Calculated properties

Compound & Symmetry & Case & lab value & Method & Remark & Surface energy [J/m²] \\
\hline
wurtzite AlN & - & (10-10) surface, 10.8 Å film & - & PET-MAD-S 1.6 (machine-learned potential) & - & 2.38 \\
PdNiSi4 & R-3m & (11-20) surface, 7.9 Å film & - & PBEsol & - & 1.09 \\
B1 ZrN & - & (110) surface, 9.6 Å film & - & WC & doubtful: it includes the strain energy of another functional's geometry & 2.82 \\
LuIn3 & Pm-3m & (111) surface, 10.3 Å film & - & LDA & - & 0.90 \\
Mn3Zn2Al & P4/mmm & (110) surface, 3.9 Å film & - & MACE-MPA-0 (machine-learned potential) & - & 1.63 \\
half-Heusler ScPdSb & F-43m & (110) surface, 4.4 Å film & - & PBEsol & - & 1.32 \\
Ru2NiCu & R-3m & (11-20) surface, 3.9 Å film & - & PBE & - & 2.63 \\
B2 PdCu & - & (110) surface, 14.7 Å film & - & MEAM (force field) & - & 1.48 \\
tr6-CaSi2 & - & (11-20) surface, 7.7 Å film & - & PBEsol & - & 1.00 \\
KFeSe2 & C2/c & (001) surface, 5.2 Å film & - & PBE & not the ground state & 0.38 \\
zinc-blende InN & - & (110) surface, 3.5 Å film & - & PBEsol & - & 1.23 \\
fluorite-type CoSi2 & - & (111) surface, 9.2 Å film & - & PBEsol & - & 1.78 \\
CrFe2 & Fmmm & (001) surface, 5.9 Å film & - & PET-OMat-S (machine-learned potential) & not the ground state & 2.55 \\
Ti4AgCu & P4/mmm & (110) surface, 4.1 Å film & - & PBEsol & - & 2.00 \\
Mn2IrAu & P4/mmm & (110) surface, 5.9 Å film & - & MACE-MPA-0 (machine-learned potential) & not the ground state & 1.50 \\
3C-Ag & - & (110) surface, 17.6 Å film & Ag (Fm-3m): mean surface energy = 1.12 J/m² (polycrystal) & LDA & doubtful: it includes the strain energy of another functional's geometry & 1.29 \\